Calculated properties

hexagonal WN (P6<sub>3</sub>/mmc) by SCAN → density of states within about 0.4 eV of the Fermi level 0.405 states/eV per atom
hexagonal NbHfN<sub>2</sub> (P-6m2) by PBE → volume 11.2 Å³ per atom
Eu4SeSTe2 (P4/mmm, tetragonal), (1,1) superlattice by HSE03 → net magnetic moment 3.50 μB per atom
monoclinic Cd<sub>2</sub>ZnMgO<sub>4</sub> (Pm), superlattice, 2/2 stacking by PBE → density 5.417 g/cm³, mean distance to the nearest neighbour 2.053 Å, lattice constant a 6.067 Å, lattice constant b 3.458 Å, lattice constant c 11.06 Å, β of the conventional cell 91.12 °
SnS<sub>2</sub>, two-dimensional crystal, bilayer, 0° twist, S atop Sn by LDA → electron affinity 5.67 eV
monoclinic NbTaSc<sub>2</sub>O<sub>8</sub> (P2), superlattice, 1/1 stacking by LDA → density 6.111 g/cm³, lattice constant a 4.758 Å, lattice constant b 5.592 Å, lattice constant c 5.023 Å, β of the conventional cell 91.25 °, mean distance from Ta to its 6 nearest neighbours 1.983 Å
WTe<sub>2</sub>, two-dimensional crystal, parallel bilayer, Te-on-Te stacking by PBE → electron affinity 3.55 eV
ScGaAlBP4 (Pm), 1 + 1 superlattice by PET-OMAD-S (machine-learned potential) → formation energy -0.41 eV per atom
monoclinic Re<sub>4</sub>Nb<sub>2</sub>TiTa (P2/m), superlattice, 1/1 stacking by r2SCAN → formation energy -0.28 eV per atom
rhombohedral Mg<sub>2</sub>PI (R3m) by SevenNet-l3i5 (machine-learned potential) → bulk modulus 26 GPa
trigonal AlGaN<sub>2</sub> (P3m1) by PET-OMAD-S+D3(BJ) (machine-learned potential) → volume 10.7 Å³ per atom
hexagonal Co<sub>2</sub>SSe (P-6m2) by PBE → volume 13.6 Å³ per atom